Formula  Space group  Case  Theory  Remark  Harmonic wavenumber [cm-1]
monoclinic hafnia  P2_1/c  (C_O + Mg_Hf) complex, charge +2, at a 3-fold site of O, C1 symmetry, local vibrational mode: the highest of 3, mainly a stretch of O-C  HSE06 at r2SCAN's lattice  its lab check passed, but had no case like this  1352